Task: estimate the r2SCAN result for orthorhombic Sc-Zn-Ga compound Sc2Zn2Ga3 (Cmcm, #63).
Answer: interband part of Im ε(ω) at a photon energy of 0.5 eV 29, interband part of Im ε(ω) at a photon energy of 0.75 eV 29, interband part of Im ε(ω) at a photon energy of 1 eV 39, interband part of Im ε(ω) at a photon energy of 1.25 eV 29, interband part of Im ε(ω) at a photon energy of 1.5 eV 27 and interband part of Im ε(ω) at a photon energy of 2 eV 26

Q: What does r²SCAN+U+rVV10 give for monoclinic cesium sodium cobalt bromide (CsNaCoBr4) (P2_1/m, #11)?
A: The absolute value of eQV_zz/h at the sodium nucleus is 1.61 MHz, the highest zero-field quadrupole resonance frequency of the Na nuclei is 0.806 MHz, the cobalt electric field gradient (Vzz) is 0.83 ×10²¹ V/m², the EFG asymmetry parameter η at the Co site is 0.53, the absolute value of eQV_zz/h at the cobalt nucleus is 8.40 MHz and the highest zero-field quadrupole resonance frequency of the Co nuclei is 1.75 MHz.

Task: estimate the r2SCAN result for orthorhombic Cr-Ir compound CrIr (Cmmm, #65).
Answer: chromium 3d occupation number per atom 5.0, occupied Cr 3d band centre relative to EF -2.32 eV, iridium 5d occupation number per atom 7.9 and occupied Ir 5d band centre relative to EF -3.45 eV

Q: What does r2SCAN give for TiFeCo2Ir2Al2 (P-4m2)?
A: The avg. Im ε_inter for λ from 800 to 2500 nm is 14.

Task: estimate the r²SCAN+rVV10 shifted to the HSE06 gap result for triclinic C18H18N2O (P-1, #2).
Answer: long-wavelength refractive index 1.82, ε_inf 3.30, refractive index n (λ = 589 nm) 1.89, birefringence Δn at long wavelengths 0.279, Δn at 589 nm 0.362 and Vd 13

Task: estimate the r2SCAN result for tetragonal Dy-Cu-Al compound DyCu4Al8 (I4/mmm, #139).
Answer: volume per atom 14.9 Å^3/atom

Q: What does r2SCAN give for orthorhombic Ca-Pd-Al compound Ca2Pd3Al9 (Cmcm, #63)?
A: The avg. Bader vol. (Ca) is 13.2 Å³, the avg. Bader vol. (Pd) is 32.8 Å³ and the avg. Bader vol. (Al) is 12.8 Å³.

Q: What does r2SCAN give for orthorhombic tantalum vanadium iron carbide (Ta6V3Fe3C2) (Imm2, #44)?
A: The heat of formation is -0.32 eV atom⁻¹.